{"formula": "In₃Sc₂Y₂N₇", "sg": "R3m", "xc": "DD-RSH-CAM", "calculated widest gap near the Fermi level [eV]": 2.363, "calculated gap between filled and empty levels [eV]": 2.363}
{"formula": "HfMoSb", "sg": "I4/mmm", "case": "neutral Mo-on-Sb antisite, 30-atom cell, from the pure elements", "xc": "optB88-vdW", "remark": "doubtful: it includes the strain energy of another functional's geometry", "defect formation energy [eV]": 2.67}
{"formula": "Al₄FeLa", "sg": "Pmma", "xc": "GGA-PBEsol", "energy of formation [eV per atom]": -0.44}
{"formula": "Sr2AuIn3", "sg": "Cm", "case": "(010) surface, 4.9 Å film", "xc": "GGA-PBEsol", "work function [eV]": 3.38}
{"formula": "Zn₄CdSeTe₄", "sg": "Imm2", "xc": "GGA-PBEsol", "lowest optical phonon at the zone centre (negative if imaginary) [cm⁻¹]": 40.11}
{"formula": "Co₆Mn₅Si (001)", "sg": "Immm", "case": "11.9-Å-thick slab", "xc": "MACE-MPA-0 (machine-learned potential)", "surface energy [J/m²]": 2.04}
{"formula": "BaMgGe", "sg": "P213", "case": "(110) surface, 5.1 Å film", "xc": "r²SCAN", "ionization potential [eV]": 2.49}
{"formula": "MoV₃ (110)", "sg": "Cmcm", "case": "14.6-Å-thick slab", "xc": "r²SCAN+D3(BJ)-ATM", "work function [eV]": 4.04}
{"formula": "VMoCr₂N₄ (112̄0)", "sg": "P6̄m2", "case": "6.9-Å-thick slab", "xc": "r²SCAN", "remark": "doubtful", "work function [eV]": 4.30}
{"formula": "AlCa₃Na₃P₄", "sg": "P6₃mc", "case": "Si at the P position (SiP) (4-fold site), sublattice concentration 1/16", "xc": "HSE", "remark": "doubtful: it includes the strain energy of another functional's geometry", "substitution energy [eV]": 2.85}
{"formula": "Pd3In", "sg": "Pm-3m", "case": "(311) surface, 3.6 Å film", "xc": "r²SCAN", "mean distance to the nearest neighbour [Å]": 2.705, "distance between the film's outermost nuclei [Å]": 2.345, "shortest distance between two atoms [Å]": 2.669}
{"formula": "MgHf3Pd12", "sg": "P4/mmm", "case": "Au substituting for Pd (site 1 of 5), 1 in 24", "xc": "r²SCAN", "lattice constant a [Å]": 3.982, "lattice constant c [Å]": 15.83, "mean distance from the doped site to its 12 nearest neighbours [Å]": 2.824, "change in volume per atom [%]": 0.290}
{"formula": "Zn₆Ti", "sg": "R3̄m", "xc": "HSEsol", "density of states within about 0.4 eV of the Fermi level [states/eV per atom]": 0.355}
{"formula": "ordered Ge₀.₇₅Si₀.₂₅ (110)", "sg": "I4̄2d", "case": "slab thickness 7.9 Å, H-passivated", "xc": "HISS", "calculated band gap [eV]": 2.10}
{"formula": "Rh₈Cr", "sg": "I4/mmm", "xc": "PET-OMat-S (machine-learned potential)", "shear modulus (Hill average) [GPa]": 144.8, "Young's modulus (Hill average) [GPa]": 359.0, "elastic constant C11 [GPa]": 445.9, "elastic constant C12 [GPa]": 82.91, "elastic constant C13 [GPa]": 164.2, "elastic constant C33 [GPa]": 358.6}
{"formula": "Bi₂NiO₆", "sg": "P4₂/mnm", "xc": "SOGGA", "density of states within about 0.4 eV of the Fermi level [states/eV per atom]": 0.376, "spin polarisation near the Fermi level [%]": 21.76}
{"formula": "Pd₈Pt₃Mg₂", "sg": "P1̄", "case": "neutral vacancy on the Pd sublattice (VPd) (next to 2 Mg, 8 Pd and 2 Pt), 26 atoms per supercell", "xc": "r²SCAN+SOC", "density of states within about 0.4 eV of the Fermi level [states/eV per atom]": 0.954}
{"formula": "Co₃Mn₂Si (010)", "sg": "Cmmm", "case": "6.0-Å-thick slab", "xc": "r²SCAN", "net moment [μB per atom]": 1.83}
{"formula": "VCl3", "sg": "C2/m", "case": "sheet, 2 layers", "xc": "rVV10", "mean distance to the nearest neighbour [Å]": 2.388, "height between the outermost atoms [Å]": 8.660, "mean spacing of the layers [Å]": 5.788}
{"formula": "plutonium dodecaboride (001)", "sg": "Fm3̄m", "case": "3.7-Å-thick slab", "xc": "HSE", "density of states within about 0.2 eV of the Fermi level [states/eV per atom]": 0.229, "spin polarisation near the Fermi level [%]": 11.86, "largest spin moment on one atom [μB]": 4.652}
{"formula": "In₂Ag₃Au₈", "sg": "Cmmm", "xc": "SevenNet-0 (machine-learned potential)", "energy of formation [eV per atom]": -0.08}
{"formula": "Cu₂ScMg", "case": "(101̄0) thin film, ca. 11 Å thick, in the ordered crystal's own setting, outermost Cu sites occupied by Au", "xc": "r²SCAN", "density of states within about 0.2 eV of the Fermi level [states/eV per atom]": 0.659}
{"formula": "Sn₇Ni₃", "sg": "Im3̄m", "case": "neutral vacancy on the Sn sublattice (VSn) (7-fold site), 40 atoms per supercell", "xc": "HSE", "remark": "doubtful", "density of states within about 0.4 eV of the Fermi level [states/eV per atom]": 0.437}
{"formula": "PtPd₂Yb", "sg": "P4/mmm", "xc": "GGA-PBEsol", "transverse speed of sound in a polycrystal [km/s]": 2.036, "elastic Debye temperature [K]": 267.1}
{"formula": "Pt₄V", "sg": "C2/m", "case": "Mn at the vanadium position (Mn_V), sublattice concentration 1/6", "xc": "GGA-PBEsol", "substitution energy [eV]": 1.01}
{"formula": "Sn6TeS8", "sg": "Cm", "xc": "r²SCAN+rVV10", "calculated band gap [eV]": 0.00}
{"formula": "SnRh₆Ti₃Ge₂", "sg": "Immm", "xc": "PET-OMAD-S (machine-learned potential)", "bulk modulus [GPa]": 197}
{"formula": "CoZrSi", "sg": "P2₁/m", "xc": "MACE-MPA-0 (machine-learned potential)", "remark": "without LO-TO splitting", "top optical phonon [cm⁻¹]": 408}
{"formula": "TaCs₂Cl₄I₂", "sg": "I4/mmm", "xc": "r²SCAN", "energy of formation [eV per atom]": -1.71}
{"formula": "double perovskite YBa₂SbO₆", "case": "Ti at the Y position (TiY), sublattice concentration 1/4", "xc": "r²SCAN", "net spin moment of the cell [μB]": 1, "largest spin moment on one atom [μB]": 0.799}
{"formula": "Zr5Si3", "sg": "Fmmm", "case": "Hf substituting for Zr (14-fold site), 1 in 20", "xc": "DFT-LDA", "density of states within about 0.4 eV of the Fermi level [states/eV per atom]": 0.973}
{"formula": "Ti₄Si₂CN", "sg": "P3̄m1", "case": "Ge at the Si position (GeSi), sublattice concentration 1/8", "xc": "r²SCAN", "density of states within about 0.4 eV of the Fermi level [states/eV per atom]": 0.402}